Calculated properties

Formula & Space group & Method & Density [g/cc] & Mean NN distance [Å] & Cell length a [Å] & Cell length c [Å] & Average distance from the Tl site to its 6 nearest neighbors [Å] \\
\hline
Ag$_{2}$TlGaO$_{4}$ & P$\bar{3}$m1 & r²SCAN & 8.250 & 2.090 & 3.175 & 12.77 & 2.231 \\